Computed values

GGA-PBEsol predicts that a single Mo adatom on Ag(111) under 3% of biaxial tension (remark: the same calculation in r2SCAN+rVV10 missed its lab check on metal adatoms) has an adatom adsorption energy, E_ads = E(slab+atom) − E(slab) − E(atom) of -2.208 eV.